DFT results

Ca5CdO6 [Cm] by DFT (PBEsol) -> conduction-band effective mass 0.42 m₀
orthorhombic MgGeN2 [Pna21] by DFT (PBE) -> conduction-band effective mass 0.24 m₀
ordered Mg0.375Zn0.625O [Imm2], -0.75% biaxial strain in the (010) plane by DFT-LDA -> conduction-band effective mass 0.23 m₀
GeSi2N4 [Pm], -3% biaxial strain in the (100) plane, other dimensions held by PBE+D3 -> conduction-band effective mass 0.64 m₀
ordered Hg0.25Zn0.75Se0.5Te0.5 [Pmm2], +0.5% uniaxial strain along [100] by WC (remark: doubtful: the gap is so narrow that the bands may be inverted) -> conduction-band effective mass 0.04 m₀
NaAgO [P-42m] by DFT (PBE) -> conduction-band effective mass 0.42 m₀
ordered Rb0.5K0.5Br0.5I0.5 [P4/mmm], +3.6% biaxial strain in the (001) plane, other dimensions held by DFT (PBE) -> conduction-band effective mass 0.38 m₀
TeBr2 [P42/mnm], at 4 GPa by r2SCAN+D4 -> conduction-band effective mass 0.24 m₀
PbSi4C5 [R3m], +2.4% biaxial strain in the (0001) plane, other dimensions held by DFT (PBE) -> conduction-band effective mass 0.31 m₀
wurtzite magnesium telluride [P63mc], -1.5% biaxial strain in the (0001) plane by rSCAN -> conduction-band effective mass 0.19 m₀
calcium titanium trioxide (CaTiO3) [Imma] by r2SCAN meta-GGA (remark: doubtful) -> conduction-band effective mass 0.78 m₀
TiSiC2 [P3m1], -0.75% biaxial strain in the (0001) plane by RPBE -> conduction-band effective mass 0.27 m₀
monoclinic nickel tungsten oxide, -3.6% uniaxial strain along [001], other dimensions held by r2SCAN meta-GGA -> conduction-band effective mass 1.10 m₀
NaAuClBr [R3m] by r2SCAN meta-GGA (remark: doubtful: the gap is so narrow that the bands may be inverted) -> conduction-band effective mass 0.08 m₀
ordered Ge0.25Si0.75O2 [C2/m], -1.5% biaxial strain in the (100) plane by DFT (PBE) -> conduction-band effective mass 0.44 m₀
SnSi2 [Imm2], +1.12% shear strain between [010] and [001] by DFT (PBE) (remark: doubtful: the gap is so narrow that the bands may be inverted) -> conduction-band effective mass 0.23 m₀